DFT results

With DFT-r2SCAN, we obtain for Hf4NiRh (I422) a permittivity at 633 nm (ε1) of -4.8 and a permittivity at 633 nm (ε2) of 20.

With DFT-r2SCAN, we obtain for LaRhAs (P6_3/mmc) a permittivity at 633 nm (ε1) of -0.36 and a permittivity at 633 nm (ε2) of 12.

Calculations on Hf2Ru5GaB2 (P4/mbm) with DFT-r2SCAN yield a permittivity at 633 nm (ε1) of 10 and a permittivity at 633 nm (ε2) of 15.

Calculations on Y3IrCu3 (C2/m) with DFT-r2SCAN yield a permittivity at 633 nm (ε1) of -3.9 and a permittivity at 633 nm (ε2) of 18.

Calculations on PdPtCuIn (F-43m) with DFT-r2SCAN yield a permittivity at 633 nm (ε1) of -7.8 and a permittivity at 633 nm (ε2) of 11.

Calculations on Ca2Ni3AgSb4 (P-4m2) with DFT-r2SCAN yield a permittivity at 633 nm (ε1) of -1.2 and a permittivity at 633 nm (ε2) of 7.7.

With DFT-r2SCAN, we obtain for Sc2Ni3Ge4 (Cmce) a permittivity at 633 nm (ε1) of -1.2 and a permittivity at 633 nm (ε2) of 19.

Calculations on Ba2RhGa3 (P6_3/mmc) with DFT-r2SCAN yield a permittivity at 633 nm (ε1) of -1.7 and a permittivity at 633 nm (ε2) of 13.

With DFT-r2SCAN, we obtain for HfZr2Ti (I-4m2) a permittivity at 633 nm (ε1) of -4.7 and a permittivity at 633 nm (ε2) of 18.

With r2SCAN+rVV10, we obtain for molybdenum ditelluride (Pmn2_1) a permittivity at 633 nm (ε1) of 15 and a permittivity at 633 nm (ε2) of 10.

Calculations on telluronevskite (Bi3TeSe2) with r2SCAN+rVV10 yield a permittivity at 633 nm (ε1) of 23 and a permittivity at 633 nm (ε2) of 29.

With DFT-r2SCAN, we obtain for Mn3Co (I4/mmm) a permittivity at 633 nm (ε1) of 9.7 and a permittivity at 633 nm (ε2) of 24.